Calculated properties

Calculations on As substituting for Te (site 4 of 5) in Cd2Zn3Te5 (R3m) (1 in 20) with DFT (LDA) (remark: doubtful: it includes the strain energy of another functional's geometry) yield a substitution energy of 1.24 eV.
Calculations on Zn substituting for Be in BeHgS2 (I-42d) (1 in 8) with hybrid DFT (HSE06) (remark: doubtful: it includes the strain energy of another functional's geometry) yield a substitution energy of 0.49 eV.
With DFT-PBEsol, we obtain for a Li dopant on a Nb site (LiNb) in tetragonal RhNb (No. 123) (1 of 16 replaced) (remark: doubtful) a substitution energy of 0.83 eV.
Calculations on a Si dopant on an Al site (SiAl) (next to 6 Al, 2 Cu, 2 Ti and 2 W) in orthorhombic Al8CuWTi2 (No. 38) (1 of 24 replaced) with PET-OMAD-S (machine-learned potential) yield a substitution energy of -0.02 eV.